Q: What does DFT-r2SCAN give for B3GaO9Sr3 (R-3)?
A: The V/N is 11.6 Å^3/atom.

Task: estimate the r2SCAN+rVV10 result for the (001) surface plane of HInO2 (Pmn21) (remark: may be polar).
Answer: surface energy per unit area 1.13 J m-2

Task: estimate the r2SCAN+U result for Co2O8SrV2 (I41cd).
Answer: V/N 12.2 Å^3/atom

Q: What does DFT-r2SCAN give for benitoite-type BaO9Si4?
A: The E_f is -3.10 eV per atom.

Q: What does PBEsol+DMFT at 600 K, paramagnetic give for Ga2IrO6 (Pnnm)?
A: The largest unscreened (instantaneous) local moment along one axis within DMFT is 1.84 Bohr magnetons, the largest dynamically screened local magnetic moment along a single axis in the paramagnetic phase (DMFT) is 1.10 Bohr magnetons and the E_g (DMFT, paramagnetic) is 0.0 eV.

Q: What does r2SCAN+U give for Mn3O12Si3V2 (Ia-3d)?
A: The modulus of rigidity is 63 GPa and the Young's modulus (Y) is 167 GPa.

Task: estimate the DFT-r2SCAN result for CoIr3 (I4/mmm).
Answer: calculated band-gap energy 0.00 eV

Q: What does DFT-r2SCAN give for Dy3GaNiSe7 (P63)?
A: The bulk modulus is 58 GPa.